{"formula": "LaLu2O4", "sg": "Cmcm", "xc": "r²SCAN", "bulk modulus B0 [GPa]": 157}
{"formula": "ordered PbGe0.75Sn0.25", "sg": "Cmm2", "case": "ε_biax = +2% in the (100) plane", "xc": "GGA-PBEsol", "DOS near EF (about ±0.2 eV) [states/eV per atom]": 0.323, "avg. in-plane stress (+ = tension) [GPa]": 0.746}
{"formula": "BaCr2O5", "sg": "Pmmn", "xc": "HISS", "calculated energy gap [eV]": 3.91}
{"formula": "CdHg3Se2Te2", "sg": "R3m", "xc": "SCAN0", "calculated energy gap [eV]": 0.50}
{"formula": "Ni3Pt2Mn2", "sg": "Cmmm", "xc": "MACE-MPA-0 (machine-learned potential)", "mean atomic volume [Å^3/atom]": 13.1}
{"formula": "IrBiS", "sg": "P213", "case": "-3.6% uniaxial strain along [001], other dimensions held", "xc": "GGA-PBEsol", "strain-induced change in total energy [meV atom⁻¹]": 23.21, "uniaxial stress σ (positive in tension) [GPa]": -11.10}
{"formula": "B19 IrW", "sg": "Pmma", "case": "+2.4% axial strain along [001] at fixed cross-section", "xc": "GGA-PBEsol", "DOS near EF (about ±0.2 eV) [states/eV per atom]": 0.667, "strain-induced change in total energy [meV atom⁻¹]": 15.86, "uniaxial stress σ (positive in tension) [GPa]": 13.82}
{"formula": "YAuOS", "sg": "Cmme", "xc": "OFR2", "calculated smallest direct gap [eV]": 0.531}